DFT results

Within r²SCAN, tetragonal IrRuCa2Si2 (space group P-4m2) is found to have an absorption of a small sphere in water (400 to 700 nm) of 20 μm²/μm³ and an absorption of a small sphere in water (700 to 1350 nm) of 4.7 μm²/μm³.